Computed values

* Pd6InSb (P4/mmm): r²SCAN unit cell dimension a 5.667 Å, cell parameter along the c axis 3.998 Å
* Nb2C (Pnma), V substituting for Nb (site 2 of 2), 1 in 16: r²SCAN unit cell dimension a 10.91 Å, b-axis length 3.082 Å, cell parameter along the c axis 4.956 Å, ⟨dNN⟩ (dopant site, 3-fold coordination) 2.104 Å, atomic volume change ΔΩ/Ω0 -1.369 %
* Tl2Hg3Se4 (C2/c): r²SCAN unit cell dimension a 12.27 Å, b-axis length 6.968 Å, cell parameter along the c axis 13.66 Å
* A15 Nb3Ge, iron incorporated on the germanium sublattice, 1 out of 8: r²SCAN unit cell dimension a 5.134 Å, ⟨dNN⟩ (dopant site, 12-fold coordination) 2.848 Å, atomic volume change ΔΩ/Ω0 -0.726 %
* SrMn2Sb2 (P-3m1), tin incorporated on the antimony sublattice, 1 out of 12: r²SCAN unit cell dimension a 4.565 Å, cell parameter along the c axis 7.811 Å, ⟨dNN⟩ (dopant site, 4-fold coordination) 2.753 Å, atomic volume change ΔΩ/Ω0 -0.247 %
* NiAu2Zn (P4mm): r²SCAN unit cell dimension a 2.885 Å, cell parameter along the c axis 7.041 Å, ρ_calc 14.68 g/cm³, mean distance to the closest neighbouring atom 2.576 Å, minimum nearest-neighbour distance 2.457 Å
* Ge4MgSb15Te28 (P3m1): r2SCAN+rVV10 unit cell dimension a 8.496 Å, cell parameter along the c axis 24.00 Å
* Li4OBr2 (I4/mmm): HSE06 unit cell dimension a 3.900 Å, cell parameter along the c axis 13.83 Å